hcp holmium by vdW-DF2 (remark: 4f moments left out) => local spin moment on Ho 0.00 μB; vs observed: ordered moment = 9.5 μB (hexagonal, for Ho, neutron diffraction)